Q: What does HSE06 give for boron at the aluminum position next to a missing nitrogen atom in aluminum nitride (charge +2, spin 1/2, about Cs symmetry, nucleus: N with 4 Al at 1.83 to 1.93 Å, 3.12 Å from the atom with the most spin, mean of 2 alike)?
A: The isotropic ¹⁴N hyperfine coupling a is 4.97 MHz, the axial ¹⁴N hyperfine coupling b (A∥ = a + 2b) is 1.36 MHz, the quadrupole coupling eQVzz/h of ¹⁴N is 0.39 MHz, the field-gradient asymmetry η is 0.60, the net spin on the atom (in its Voronoi cell) is 0.026 electrons and the net s spin on the atom (in its PAW sphere) is 0.002 electrons.

Task: estimate the HSE06 result for In on Ga's site next to Mn on Ga's site in wurtzite GaN (P63mc) (charge +1, spin 3/2, about C1 symmetry, nucleus: N with 1 Mn at 1.88 Å and 3 Ga at 1.99 to 2.01 Å, 1.88 Å from the atom with the most spin).
Answer: isotropic ¹⁴N hyperfine coupling a -3.64 MHz, axial ¹⁴N hyperfine coupling b (A∥ = a + 2b) -2.28 MHz, quadrupole coupling eQVzz/h of ¹⁴N 1.35 MHz, field-gradient asymmetry η 0.37, net spin on the atom (in its Voronoi cell) -0.091 electrons and net s spin on the atom (in its PAW sphere) -0.006 electrons

Task: estimate the DD-PBE0 on HSE06 geometries result for B on N's site in BN (F-43m) (charge 0, spin 1, about Cs symmetry, nucleus: N with 4 B at 1.56 to 1.57 Å, 2.53 Å from the atom with the most spin, mean of 2 alike) (remark: the ground state is unsure).
Answer: isotropic ¹⁴N hyperfine coupling a 4.84 MHz, axial ¹⁴N hyperfine coupling b (A∥ = a + 2b) 1.49 MHz, quadrupole coupling eQVzz/h of ¹⁴N -0.19 MHz and net spin on the atom (in its Voronoi cell) 0.048 electrons